monoclinic Cu2CdSnSeS3 (Cm, no. 8); r2SCAN meta-GGA; maximum zone-centre vibrational frequency of the computational cell 334.1 cm⁻¹; ΔH_mix relative to Cu2CdSnSe4 (I-42m) and Cu2CdSnS4 (I-42m) 2.664 meV per atom
orthorhombic RhAsSe (Pmn21, no. 31); DFT (PBEsol); maximum zone-centre vibrational frequency of the computational cell 285.6 cm⁻¹
monoclinic La3YO6 (Cm, no. 8); DFT (PBEsol); maximum zone-centre vibrational frequency of the computational cell 540.7 cm⁻¹; ΔH_mix relative to La2O3 (P-3m1) and Y2O3 (P-3m1) 17.16 meV per atom
tetragonal SrCaSF2 (I4mm, no. 107), 1/1 superlattice; SevenNet-l3i5+D3(BJ) (machine-learned potential); maximum zone-centre vibrational frequency of the computational cell 354.9 cm⁻¹
monoclinic Cd2Mg3ZnS6 (Cm, no. 8); HSE06 hybrid DFT; maximum zone-centre vibrational frequency of the computational cell 375.4 cm⁻¹
L12 Ni3Sn (Pm-3m); r2SCAN meta-GGA; maximum zone-centre vibrational frequency of the computational cell 277.7 cm⁻¹; Poisson's ratio (Hill) 0.298; polycrystalline P-wave velocity 5.580 km/s; polycrystalline transverse sound velocity 2.995 km/s; Debye temperature from elastic wave velocities 428.2 K
TaNbAsSb (Imm2); PET-OMat-S (machine-learned potential); maximum zone-centre vibrational frequency of the computational cell 258.1 cm⁻¹
monoclinic Mg3BeH4F4 (C2, no. 5); r2SCAN meta-GGA; maximum zone-centre vibrational frequency of the computational cell 1909 cm⁻¹